Ru_W-V_Se defect pair in a free-standing 2H-WSe$_2$ monolayer by rev-vdW-DF2 (remark: not checked against measurements) → formation energy when neutral (from hcp Ru, bcc W and solid Se) 3.46 eV